{"compound": "rhombohedral LiBiO3", "space_group": "R-3c, No. 167", "system": "(11-20) facet, 10.8-Å-thick slab", "method": "HSE06@PBE", "ionization potential [eV]": 8.71}